Calculated properties

Calculations on the transition state of the gas-phase abstraction Ir(EtCp)(CO)2 + O → Ir(cyclo[C(CHCH3)CHCHCHCH])(CO)2 + OH (reaction path with spin multiplicity 3) with ωB97X-D3(BJ) yield a magnitude of the imaginary frequency of 1652 cm-1, a Ir-O distance (additional bond between the two reactants) of 2.49 Å, a Ir-O Mayer bond order (additional bond between the two reactants) of 0.39, a total Hirshfeld charge on the first reactant's atoms of 0.30 e and a net spin population on the first reactant's atoms of 0.90.
With optB88-vdW//rev-vdW-DF2, we obtain for NH3 adsorbed on Ru(0001) with an Cl precoverage of 5.9 nm⁻² (supercell area of 1.02 nm²) (remark: the same calculation in rev-vdW-DF2 missed its lab check on clean surfaces) an adsorption energy (negative if bound) of -1.49 eV and a change in adsorption energy from the clean surface (positive if weaker) of -0.32 eV.
With PBEsol on HSE06 geometries, we obtain for cobalt on the lanthanum site in hexagonal La2O3 (charge -1, spin 3/2, about C3v symmetry, nucleus: La with 7 O at 2.33 to 2.81 Å, 3.3 Å from the atom with the most spin, mean of 3 alike) (remark: hardly checked against measurements for such a metal; the isotropic part lacks core polarization) an isotropic ¹³⁹La hyperfine coupling a of -0.17 MHz and an axial ¹³⁹La hyperfine coupling b (A∥ = a + 2b) of 0.25 MHz.
Calculations on tungsten thermal ALD on the W(110) surface by alternating WO2Cl2 and Zn(C2H5)2 pulses (doses: 10 Pa for 2 s then 100 Pa for 10 s, with 5 s purges) with a mean-field microkinetic model on optB88-vdW//rev-vdW-DF2 (worse than guessing on published processes) (remark: this model missed its lab check; saturation is unsure, as dense layers rebuild the surface; no growth of W, with solid C favoured; that may be false, as this functional puts deposition too far uphill; not yet steady) yield a net W growth per cycle (400 °C) of 0.0076 atoms/nm².
Calculations on the OH⁻ cleavage TS of the Sn-O bond of the SnO2 cluster model Sn(OH)2F-OSn(OH)3 in aqueous solution (3 further explicit waters, etchant at 1 mol/L, hydrolysis; at this point: Sn-O breaks) with ωB97M-V/SMD//B3LYP-D4 yield a Sn-O Wiberg bond order (bond to the leaving group) of 0.05.
Calculations on calcium on the magnesium site in MgAl2O4 spinel (Fd-3m) (under the most favourable growth conditions for the dopant, Δμ_Ca = -0.94 eV and Δμ_Mg = -0.46 eV relative to the elemental phases) with r2SCAN with HSE06 band edges + a polaron self-interaction correction (remark: not checked against measurements) yield a formation energy with Fermi level at valence band top (charge +1) of 0.20 eV.
With PBEsol ΔSCF on r2SCAN+rVV10 geometries, we obtain for a surface Co atom (bonded to 9 Co, and to Al of the adsorbate; 0.1 Å above the adsorbate-free surface's top heavy atom; one of 2 alike) beside intact adsorbed AlEt3 on bare Co(0001) (coverage 1.19 per nm²) (remark: its lab check passed, but had no case like this; partly dissociated, with a bond stretched by over 18%; at best metastable, as a reacted form is lower; about the mean of a spin-split line) a core-level Co 2p3/2 binding-energy shift (relative to the substrate's own line) of -0.14 eV.
With rev-vdW-DF2, we obtain for AlH2(CH3) adsorbed on Al/Cu-terminated η2-CuAl(001) (axes b < c < a) a shortest bond from adsorbate Al to surface Cu of 2.61 Å, a shortest bond from adsorbate Al to surface Al of 2.71 Å, a shortest bond from adsorbate H to surface Al of 1.72 Å, a Al-C bond length within the adsorbate of 1.97 Å, a C-H bond length within the adsorbate of 1.10 Å and a longest Al-H bond length within the adsorbate of 1.77 Å.
With r2SCAN ΔSCF, we obtain for C on As's site next to Ga on As's site in zinc-blende GaAs (F-43m) (charge -1, atom: As with 4 Ga at 2.45 to 2.51 Å, 3.9 Å from the defect) (remark: such values missed their lab check; one k-point can split like atoms by about 0.3 eV) a core-level As 3d binding-energy shift (relative to the perfect crystal) of -0.39 eV, an initial-state part of the As 3d shift (relative to the perfect crystal) of -0.36 eV and a final-state (screening) part of the As 3d shift (relative to the perfect crystal) of -0.03 eV.
With r2SCAN with a full core hole, we obtain for an O atom (neighbours In at 2.02 Å (which has 4 O), In at 2.08 Å (5 O), In at 2.32 Å (6 O), In at 2.44 Å (6 O); 2.48 Å from the defect) at an O vacancy (charge +2; the missing O was bonded to 3 In; nearest metals In at 2.3 Å, In at 2.3 Å, In at 2.4 Å, Zn at 3.1 Å and In at 3.6 Å) in amorphous In-Zn mixed oxide with a molar In-to-Zn ratio of 2:1 (spectrum broadened by 1 eV, photon energies calibrated using the experimental ZnO peak) (remark: not checked against measurements; a learned potential made the glass) a peak cross-section of the O K-edge absorption (1st of 2 peaks) of 1.02 Mb and a peak cross-section of the O K-edge absorption (2nd of 2 peaks) of 0.74 Mb.
Calculations on the step in which adsorbed CH2CHCH and adsorbed O react to give adsorbed CHCHCH and adsorbed OH on Pt(111) with RPBE//rev-vdW-DF2 yield an activation barrier from the separately adsorbed reactants of 1.22 eV.
Calculations on tetragonal HfO2:S (P42/nmc), 1.56% anion-site substitution (variable-cell relaxation to zero stress, Hf32O63S supercell) with DFT-LDA (remark: the same calculation in r2SCAN+rVV10 missed its lab check; the tetragonal cell is distorted, and is tetragonal only on average; the cell is held, and may deform if free; functionals disagree widely) yield a mean static permittivity (at fixed strain) of 30.8, a lowest principal static permittivity (at fixed strain) of 19.6, a middle principal static permittivity (at fixed strain) of 35.1 and a highest principal static permittivity (at fixed strain) of 37.7.